First-principles data

crystal, symmetry, method, largest single-site spin moment (m_max) [μ_B]
KAgRuF6, P312, PBEsol, 1.234